Computed values

r2SCAN+rVV10 gives ZrCl4 adsorbed on amorphous Si3N4 with 4.3 F and 4.3 NH per nm² (coverage 0.86 per nm², intact) (remark: one small patch, and a learned potential made the glass; the surface is metastable, as it has a lower form) a q_ads (Bader, net) of -0.05 e and a change in vacuum level on adsorption of 1.15 eV.
rev-vdW-DF2 predicts that SiH2Cl2/PtSi(011) (b < a < c setting, Si-terminated) with 15.8 Si/nm² preadsorbed (A = 1.58 nm²) (remark: the search may have missed a lower arrangement of the layer) has a total net Bader charge summed over the adsorbate atoms of -0.04 e, an adsorbate-induced work function change of -0.07 eV and a maximum harmonic vibrational wavenumber of the adsorbate of 2211 cm⁻¹.
rev-vdW-DF2 gives Al(CH3CH(CH2)CH3)2 adsorbed on Al/Cu-terminated θ-CuAl2(101) a total net Bader charge summed over the adsorbate atoms of 0.40 e, a ΔΦ_ads at an area of 1.41 nm² per adsorbate of -0.17 eV and a maximum harmonic vibrational wavenumber of the adsorbate of 2993 cm⁻¹.
r2SCAN+rVV10 predicts that NF3 adsorbed on bare Ta(110) (coverage 0.81 per nm², intact) (remark: at best metastable, as a reacted form is lower in r2SCAN+rVV10) has a q_ads (Bader, net) of -0.20 e and a work function shift upon adsorption of -0.25 eV.
rev-vdW-DF2 predicts that AlH(CH3)2 adsorbed on Al-terminated Al3Ta(110) precovered with 17.9 Ta per nm² (A = 1.4 nm²) (remark: it may split as it lands) has a total net Bader charge summed over the adsorbate atoms of -0.72 e, an adsorbate-induced work function change of -0.33 eV and a maximum harmonic vibrational wavenumber of the adsorbate of 3011 cm⁻¹.
rev-vdW-DF2 predicts that MoOCl2 adsorbed on Si-terminated Mo3Si(110) with 17.7 × 10¹⁴ atoms/cm² of predeposited Si (A = 1.35 nm²) (remark: the search may have missed a lower arrangement of the layer) has a total net Bader charge summed over the adsorbate atoms of -1.46 e, an adsorbate-induced work function change of 0.44 eV and a maximum harmonic vibrational wavenumber of the adsorbate of 671 cm⁻¹.
r2SCAN+rVV10 predicts that octafluorocyclobutane adsorbed on bare Ni(111) (intact molecule, surface coverage 1.20 nm^-2) has a q_ads (Bader, net) of -0.09 e, a work function shift upon adsorption of -0.25 eV and a size of the Hirshfeld-partitioned spin moment on the adsorbed species of 0.00 Bohr magnetons.
rev-vdW-DF2 predicts that Al(CH3)2Cl* on Al–Ni-terminated NiAl(110) with 3.7 preadsorbed Cp groups per nm² (A = 1.64 nm²) has a total net Bader charge summed over the adsorbate atoms of -0.02 e, an adsorbate-induced work function change of 0.60 eV and a maximum harmonic vibrational wavenumber of the adsorbate of 3024 cm⁻¹.